DFT results

| compound | case | method | remark | log10 of the forward rate constant (s⁻¹) from the ZPE-corrected barrier at 125 °C | log10 of the forward rate constant (s⁻¹) from the ZPE-corrected barrier at 400 °C |
|---|---|---|---|---|---|
| O dangling bond (backed by one Si) near the interface of SiO2 on the polar faces of 4H-SiC | 3.3 Å into the amorphous SiO2 from interface 1, the Si face, (0001), of 4H-SiC against SiO2, total charge 0, reaction: O-H → bare O + H on a nearby anion | r2SCAN + transition-state theory with a kT/h prefactor | one path at one site in one model; not checked against measurements | -19.2 | -5.9 |